Simulation summary

Compound	Space group	Case	Theory	Result
HfWV2O8	Cmmm	spins alternating (010) planes	GGA-PBE	volumetric mass density 7.277 g/cm3; average distance from each atom to its closest neighbor 1.971 Å
GeZnO2	R-3m	-	r²SCAN	volumetric mass density 6.186 g/cm3; average distance from each atom to its closest neighbor 2.227 Å; unit-cell parameter a 3.151 Å; lattice parameter c 31.85 Å; average distance from the Ge site to its 6 nearest neighbors 2.344 Å
K2SBr3I3	R3m	-	GGA-PBEsol	volumetric mass density 4.025 g/cm3; average distance from each atom to its closest neighbor 2.824 Å; unit-cell parameter a 7.573 Å; lattice parameter c 18.21 Å; average distance from the S site to its 6 nearest neighbors 2.597 Å
AlIn3O6	R3	-	GGA-PBE	volumetric mass density 6.485 g/cm3; average distance from each atom to its closest neighbor 2.017 Å; unit-cell parameter a 5.392 Å; lattice parameter c 14.26 Å; average distance from the Al site to its 6 nearest neighbors 1.969 Å
NbBGe2	P3m1	-	r²SCAN	volumetric mass density 6.020 g/cm3; average distance from each atom to its closest neighbor 2.270 Å; unit-cell parameter a 3.784 Å; lattice parameter c 5.538 Å; average distance from the Nb site to its 7 nearest neighbors 2.513 Å
RuVO4	Cmmm	-	DFT-LDA	volumetric mass density 6.178 g/cm3; average distance from each atom to its closest neighbor 1.887 Å; unit-cell parameter a 6.469 Å; b 6.569 Å; lattice parameter c 2.733 Å; average distance from the V site to its 6 nearest neighbors 1.879 Å
Y4ZnAs4O	P-43m	-	GGA-PBEsol	volumetric mass density 5.697 g/cm3; average distance from each atom to its closest neighbor 2.319 Å; unit-cell parameter a 5.988 Å; As-site bond distance averaged over the first neighbor shell 2.394 Å
Al2PAs	Cm	-	GGA-PBEsol	volumetric mass density 3.065 g/cm3; average distance from each atom to its closest neighbor 2.392 Å; unit-cell parameter a 13.07 Å; b 3.944 Å; lattice parameter c 6.825 Å; conventional unit-cell parameter β 100.1 degrees